Relaxed structures from a DFT study of the reaction Zn(C2H5)2(g) + H* → ZnC2H5* + C2H6(g) (exchange with a surface group; the molecule's C atom bonds to the surface group's H atom, and the rest of the molecule stays on the surface) at a surface P atom on H-covered GaP(001)-2×2; one H on each dimer

They can include metastable forms, forms that only their symmetry keeps from distorting, and reference structures, such as a clean host or a free molecule. Many lattices were held, and may come from another functional. Learned potentials proposed many of the starting structures, and made any amorphous part.

A slab (4 C, 24 Ga, 26 H, 32 P and 1 Zn atoms), relaxed in r2SCAN+rVV10 with the first 28 atoms held:
87
Lattice="10.8736 0 0 0 10.8736 0 0 0 27.5" pbc="T T F"
H 0.59 0.59 6
H 6.027 0.59 6
H 2.128 2.128 6
H 7.565 2.128 6
H 4.846 4.846 6
H 10.283 4.846 6
H 0.59 6.027 6
H 6.027 6.027 6
H 2.128 7.565 6
H 7.565 7.565 6
H 4.846 10.283 6
H 10.283 10.283 6
P 1.359 1.359 6.929
P 6.796 1.359 6.929
P 4.078 4.078 6.929
P 9.514 4.078 6.929
P 1.359 6.796 6.929
P 6.796 6.796 6.929
P 4.078 9.514 6.929
P 9.514 9.514 6.929
Ga 2.718 0 8.288
Ga 8.155 0 8.288
Ga 0 2.718 8.288
Ga 5.437 2.718 8.288
Ga 2.718 5.437 8.288
Ga 8.155 5.437 8.288
Ga 0 8.155 8.288
Ga 5.437 8.155 8.288
P 9.466 1.434 9.649
P 6.868 4.032 9.641
P 1.352 4.11 9.644
P 4.028 6.87 9.649
P 1.429 9.468 9.642
P 6.79 9.546 9.644
P 4.113 1.349 9.654
P 9.55 6.785 9.655
Ga 0.032 0.029 10.845
Ga 5.465 5.461 10.842
Ga 2.767 2.773 10.905
Ga 8.206 8.211 10.906
Ga 5.476 0.019 11.128
Ga 0.034 5.452 11.128
Ga 8.212 2.79 11.161
Ga 2.768 8.221 11.163
P 6.82 6.828 12.146
P 1.382 1.398 12.151
P 4.127 4.127 12.172
P 9.566 9.567 12.174
P 6.842 1.403 12.567
P 9.566 4.123 12.612
P 1.401 6.826 12.574
P 4.122 9.561 12.601
Ga 8.417 0 13.728
Ga 2.692 0.261 13.721
Ga 5.275 2.817 13.723
Ga 2.968 5.41 13.737
Ga 8.114 5.683 13.721
Ga 5.529 7.972 13.732
Ga 10.731 8.268 13.72
Ga 0.11 2.545 13.761
P 7.443 8.958 14.827
P 2.055 3.473 14.857
P 6.188 4.752 14.858
P 0.777 10.184 14.856
P 3.622 1.903 15.142
P 9.011 7.392 15.108
P 10.077 0.873 15.174
P 4.621 6.321 15.165
H 9.284 3.717 15.959
H 10.597 4.876 16.073
H 1.754 3.801 16.195
H 6.505 4.409 16.196
H 7.131 9.273 16.17
H 1.112 9.847 16.188
C 9.797 4.398 16.658
Zn 8.512 5.787 17.188
H 6.488 7.292 17.394
H 0.181 2.791 17.488
C 10.383 3.594 17.82
C 7.09 6.738 18.125
H 5.643 5.114 18.35
H 9.596 3.113 18.408
H 0.076 4.233 18.505
H 7.563 7.503 18.757
C 6.171 5.849 18.967
H 5.401 6.428 19.491
H 6.727 5.289 19.725

A slab (4 C, 24 Ga, 26 H, 32 P and 1 Zn atoms), relaxed in r2SCAN+rVV10 with the first 28 atoms held:
87
Lattice="10.8736 0 0 0 10.8736 0 0 0 27.5" pbc="T T F"
H 0.59 0.59 6
H 6.027 0.59 6
H 2.128 2.128 6
H 7.565 2.128 6
H 4.846 4.846 6
H 10.283 4.846 6
H 0.59 6.027 6
H 6.027 6.027 6
H 2.128 7.565 6
H 7.565 7.565 6
H 4.846 10.283 6
H 10.283 10.283 6
P 1.359 1.359 6.929
P 6.796 1.359 6.929
P 4.078 4.078 6.929
P 9.514 4.078 6.929
P 1.359 6.796 6.929
P 6.796 6.796 6.929
P 4.078 9.514 6.929
P 9.514 9.514 6.929
Ga 2.718 0 8.288
Ga 8.155 0 8.288
Ga 0 2.718 8.288
Ga 5.437 2.718 8.288
Ga 2.718 5.437 8.288
Ga 8.155 5.437 8.288
Ga 0 8.155 8.288
Ga 5.437 8.155 8.288
P 6.868 4.028 9.643
P 1.355 4.109 9.646
P 1.429 9.468 9.641
P 6.788 9.552 9.642
P 4.114 1.353 9.652
P 9.465 1.432 9.652
P 9.55 6.785 9.65
P 4.027 6.869 9.65
Ga 0.03 0.023 10.846
Ga 5.465 5.459 10.844
Ga 2.776 2.778 10.908
Ga 8.208 8.216 10.895
Ga 5.477 0.03 11.126
Ga 0.03 5.449 11.126
Ga 8.207 2.784 11.169
Ga 2.766 8.222 11.162
P 1.393 1.39 12.144
P 6.832 6.828 12.126
P 4.142 4.121 12.186
P 9.567 9.558 12.177
P 6.839 1.399 12.588
P 9.56 4.12 12.612
P 1.39 6.829 12.565
P 4.126 9.572 12.59
Ga 2.694 0.259 13.726
Ga 0.108 2.529 13.733
Ga 2.953 5.413 13.716
Ga 8.086 5.673 13.722
Ga 5.547 7.989 13.69
Ga 10.702 8.238 13.734
Ga 8.412 10.851 13.735
Ga 5.286 2.829 13.761
P 2.032 3.483 14.845
P 7.466 8.915 14.837
P 0.786 10.16 14.842
P 6.228 4.735 14.928
P 4.63 6.338 15.099
P 9.022 7.335 15.143
P 10.096 0.855 15.156
P 3.598 1.914 15.156
H 1.695 3.821 16.177
H 8.913 3.75 16.23
H 7.12 9.237 16.171
H 1.125 9.839 16.177
Zn 6.411 5.272 17.111
H 8.095 1.59 17.214
C 9.071 3.524 17.291
H 10.089 3.139 17.386
H 7.028 2.886 17.748
C 8.058 2.51 17.803
H 9.022 4.471 17.84
H 8.248 2.248 18.847
H 7.23 6.827 18.841
C 6.484 6.023 18.89
H 5.518 6.514 19.053
H 7.782 4.59 19.907
C 6.804 5.062 20.033
H 6.067 4.258 20.109
H 6.819 5.582 20.998

A slab (4 C, 24 Ga, 26 H, 32 P and 1 Zn atoms), relaxed in r2SCAN+rVV10 with the first 28 atoms held:
87
Lattice="10.8736 0 0 0 10.8736 0 0 0 27.5" pbc="T T F"
H 0.59 0.59 6
H 6.027 0.59 6
H 2.128 2.128 6
H 7.565 2.128 6
H 4.846 4.846 6
H 10.283 4.846 6
H 0.59 6.027 6
H 6.027 6.027 6
H 2.128 7.565 6
H 7.565 7.565 6
H 4.846 10.283 6
H 10.283 10.283 6
P 1.359 1.359 6.929
P 6.796 1.359 6.929
P 4.078 4.078 6.929
P 9.514 4.078 6.929
P 1.359 6.796 6.929
P 6.796 6.796 6.929
P 4.078 9.514 6.929
P 9.514 9.514 6.929
Ga 2.718 0 8.288
Ga 8.155 0 8.288
Ga 0 2.718 8.288
Ga 5.437 2.718 8.288
Ga 2.718 5.437 8.288
Ga 8.155 5.437 8.288
Ga 0 8.155 8.288
Ga 5.437 8.155 8.288
P 6.866 4.032 9.642
P 1.353 4.111 9.644
P 1.429 9.468 9.642
P 6.789 9.546 9.644
P 4.114 1.348 9.652
P 9.464 1.435 9.651
P 9.551 6.787 9.652
P 4.028 6.872 9.652
Ga 0.03 0.026 10.845
Ga 5.466 5.463 10.844
Ga 2.769 2.772 10.901
Ga 8.21 8.215 10.902
Ga 5.47 0.016 11.127
Ga 0.037 5.46 11.126
Ga 8.204 2.787 11.166
Ga 2.771 8.226 11.166
P 1.396 1.383 12.146
P 6.834 6.824 12.143
P 4.128 4.126 12.173
P 9.563 9.569 12.176
P 6.829 1.394 12.57
P 9.566 4.128 12.601
P 1.393 6.843 12.576
P 4.122 9.563 12.61
Ga 0.103 2.535 13.718
Ga 5.262 2.806 13.728
Ga 2.945 5.407 13.718
Ga 8.139 5.7 13.73
Ga 5.557 7.985 13.718
Ga 10.708 8.271 13.741
Ga 8.4 10.864 13.732
Ga 2.681 0.254 13.752
P 2.024 3.482 14.841
P 6.231 4.718 14.84
P 7.478 8.922 14.849
P 0.748 10.204 14.871
P 4.658 6.285 15.117
P 10.052 0.902 15.157
P 3.598 1.923 15.158
P 9.047 7.356 15.155
H 3.984 9.611 15.888
H 1.684 3.82 16.172
H 6.542 4.41 16.184
H 7.144 9.255 16.185
H 1.061 9.886 16.209
H 2.805 8.525 16.598
C 3.708 9.109 16.831
Zn 5.113 7.815 17.27
H 7.239 6.436 17.365
H 2.614 10.849 17.627
C 3.415 10.152 17.91
C 6.614 6.914 18.13
H 4.295 10.767 18.122
H 7.958 8.617 18.414
H 6.204 6.091 18.732
H 3.117 9.681 18.852
C 7.487 7.821 19.002
H 8.3 7.27 19.491
H 6.907 8.309 19.791

A slab (4 C, 24 Ga, 26 H, 32 P and 1 Zn atoms), relaxed in r2SCAN+rVV10 with the first 28 atoms held:
87
Lattice="10.8736 0 0 0 10.8736 0 0 0 27.5" pbc="T T F"
H 0.59 0.59 6
H 6.027 0.59 6
H 2.128 2.128 6
H 7.565 2.128 6
H 4.846 4.846 6
H 10.283 4.846 6
H 0.59 6.027 6
H 6.027 6.027 6
H 2.128 7.565 6
H 7.565 7.565 6
H 4.846 10.283 6
H 10.283 10.283 6
P 1.359 1.359 6.929
P 6.796 1.359 6.929
P 4.078 4.078 6.929
P 9.514 4.078 6.929
P 1.359 6.796 6.929
P 6.796 6.796 6.929
P 4.078 9.514 6.929
P 9.514 9.514 6.929
Ga 2.718 0 8.288
Ga 8.155 0 8.288
Ga 0 2.718 8.288
Ga 5.437 2.718 8.288
Ga 2.718 5.437 8.288
Ga 8.155 5.437 8.288
Ga 0 8.155 8.288
Ga 5.437 8.155 8.288
P 9.466 1.434 9.649
P 6.868 4.03 9.64
P 1.353 4.109 9.644
P 4.028 6.87 9.649
P 1.429 9.469 9.642
P 6.79 9.546 9.645
P 4.114 1.349 9.655
P 9.551 6.785 9.655
Ga 0.032 0.029 10.845
Ga 5.465 5.459 10.84
Ga 2.768 2.774 10.907
Ga 8.208 8.211 10.905
Ga 5.476 0.02 11.129
Ga 0.035 5.452 11.129
Ga 8.212 2.788 11.162
Ga 2.769 8.222 11.161
P 6.823 6.823 12.141
P 1.381 1.398 12.151
P 4.13 4.127 12.174
P 9.564 9.568 12.175
P 6.842 1.402 12.572
P 9.566 4.12 12.612
P 1.402 6.826 12.573
P 4.123 9.561 12.6
Ga 2.691 0.261 13.721
Ga 5.275 2.816 13.729
Ga 2.971 5.412 13.737
Ga 8.114 5.678 13.72
Ga 5.534 7.97 13.721
Ga 10.731 8.267 13.717
Ga 8.415 10.871 13.735
Ga 0.108 2.542 13.762
P 7.444 8.947 14.826
P 2.053 3.475 14.855
P 6.189 4.756 14.862
P 0.778 10.181 14.855
P 3.619 1.904 15.144
P 9.015 7.382 15.103
P 10.079 0.871 15.177
P 4.625 6.329 15.163
H 10.442 4.692 15.927
H 9.079 3.603 16.114
H 1.749 3.804 16.193
H 6.511 4.424 16.201
H 7.115 9.247 16.168
H 1.115 9.844 16.186
C 9.716 4.315 16.664
Zn 8.588 5.806 17.26
H 0.12 2.709 17.46
H 6.531 7.217 17.619
C 10.435 3.59 17.803
H 8.557 8.801 17.935
H 0.269 4.249 18.316
C 7.389 6.972 18.259
H 9.728 3.233 18.559
C 8.07 8.253 18.75
H 6.97 6.421 19.11
H 7.363 8.945 19.226
H 8.851 8.038 19.486

A slab (4 C, 24 Ga, 26 H, 32 P and 1 Zn atoms), relaxed in r2SCAN+rVV10 with the first 28 atoms held:
87
Lattice="10.8736 0 0 0 10.8736 0 0 0 27.5" pbc="T T F"
H 0.59 0.59 6
H 6.027 0.59 6
H 2.128 2.128 6
H 7.565 2.128 6
H 4.846 4.846 6
H 10.283 4.846 6
H 0.59 6.027 6
H 6.027 6.027 6
H 2.128 7.565 6
H 7.565 7.565 6
H 4.846 10.283 6
H 10.283 10.283 6
P 1.359 1.359 6.929
P 6.796 1.359 6.929
P 4.078 4.078 6.929
P 9.514 4.078 6.929
P 1.359 6.796 6.929
P 6.796 6.796 6.929
P 4.078 9.514 6.929
P 9.514 9.514 6.929
Ga 2.718 0 8.288
Ga 8.155 0 8.288
Ga 0 2.718 8.288
Ga 5.437 2.718 8.288
Ga 2.718 5.437 8.288
Ga 8.155 5.437 8.288
Ga 0 8.155 8.288
Ga 5.437 8.155 8.288
P 6.867 4.031 9.643
P 1.352 4.112 9.644
P 1.43 9.467 9.642
P 6.788 9.547 9.643
P 4.113 1.349 9.651
P 9.466 1.433 9.652
P 9.55 6.787 9.652
P 4.028 6.87 9.652
Ga 0.031 0.024 10.847
Ga 5.468 5.462 10.846
Ga 2.768 2.773 10.9
Ga 8.207 8.214 10.9
Ga 5.469 0.018 11.125
Ga 0.036 5.459 11.127
Ga 8.205 2.785 11.166
Ga 2.769 8.224 11.166
P 1.395 1.385 12.146
P 6.829 6.83 12.143
P 4.13 4.123 12.174
P 9.563 9.565 12.176
P 6.831 1.392 12.57
P 9.566 4.127 12.602
P 1.394 6.839 12.577
P 4.12 9.567 12.608
Ga 2.683 0.255 13.749
Ga 0.109 2.539 13.724
Ga 5.26 2.799 13.73
Ga 2.95 5.404 13.719
Ga 8.136 5.7 13.725
Ga 5.558 8.001 13.72
Ga 10.705 8.264 13.741
Ga 8.405 10.863 13.732
P 2.029 3.483 14.849
P 6.224 4.719 14.838
P 7.476 8.927 14.848
P 0.749 10.201 14.865
P 4.663 6.301 15.098
P 10.057 0.901 15.157
P 3.598 1.917 15.163
P 9.038 7.352 15.157
H 3.25 9.078 15.973
H 1.696 3.82 16.181
H 6.535 4.421 16.186
H 7.13 9.255 16.179
H 1.064 9.883 16.203
H 4.749 9.155 16.861
C 3.68 8.92 16.977
Zn 3.526 7.01 17.399
H 3.09 0.047 17.682
H 3.604 4.505 17.835
C 3.045 9.87 17.996
H 1.987 5.139 18.058
H 1.993 9.63 18.183
C 3.045 5.338 18.284
H 3.55 9.799 18.964
C 3.244 5.348 19.803
H 4.291 5.516 20.073
H 2.94 4.403 20.269
H 2.664 6.144 20.28

A slab (2 C, 24 Ga, 20 H, 32 P and 1 Zn atoms), relaxed in r2SCAN+rVV10 with the first 28 atoms held:
79
Lattice="10.8736 0 0 0 10.8736 0 0 0 27.5" pbc="T T F"
H 0.59 0.59 6
H 6.027 0.59 6
H 2.128 2.128 6
H 7.565 2.128 6
H 4.846 4.846 6
H 10.283 4.846 6
H 0.59 6.027 6
H 6.027 6.027 6
H 2.128 7.565 6
H 7.565 7.565 6
H 4.846 10.283 6
H 10.283 10.283 6
P 1.359 1.359 6.929
P 6.796 1.359 6.929
P 4.078 4.078 6.929
P 9.514 4.078 6.929
P 1.359 6.796 6.929
P 6.796 6.796 6.929
P 4.078 9.514 6.929
P 9.514 9.514 6.929
Ga 2.718 0 8.288
Ga 8.155 0 8.288
Ga 0 2.718 8.288
Ga 5.437 2.718 8.288
Ga 2.718 5.437 8.288
Ga 8.155 5.437 8.288
Ga 0 8.155 8.288
Ga 5.437 8.155 8.288
P 6.867 4.03 9.642
P 1.352 4.111 9.644
P 1.431 9.466 9.642
P 6.789 9.549 9.644
P 4.113 1.351 9.655
P 9.467 1.431 9.651
P 9.55 6.787 9.655
P 4.027 6.87 9.65
Ga 0.031 0.021 10.846
Ga 5.466 5.461 10.843
Ga 2.769 2.778 10.905
Ga 8.207 8.216 10.904
Ga 5.473 0.021 11.128
Ga 0.036 5.456 11.129
Ga 8.208 2.783 11.163
Ga 2.769 8.222 11.166
P 1.392 1.388 12.144
P 6.825 6.829 12.136
P 4.128 4.13 12.177
P 9.568 9.562 12.181
P 6.837 1.395 12.575
P 9.564 4.122 12.604
P 1.398 6.833 12.579
P 4.126 9.562 12.606
Ga 2.69 0.258 13.731
Ga 0.108 2.534 13.729
Ga 5.283 2.831 13.728
Ga 2.971 5.421 13.737
Ga 8.108 5.681 13.714
Ga 5.545 7.972 13.725
Ga 10.707 8.25 13.74
Ga 8.408 10.858 13.735
P 2.035 3.483 14.842
P 7.469 8.919 14.839
P 6.24 4.715 14.888
P 0.769 10.185 14.86
P 3.609 1.919 15.145
P 9.028 7.34 15.144
P 10.072 0.885 15.165
P 4.651 6.309 15.154
H 1.693 3.811 16.175
H 7.126 9.252 16.17
H 1.109 9.864 16.195
Zn 6.544 4.564 17.104
C 6.768 4.462 19.014
H 7.985 2.646 19.103
H 6.26 2.351 19.282
H 7.577 5.152 19.283
C 7.063 3.051 19.529
H 5.858 4.862 19.473
H 7.178 3.04 20.618
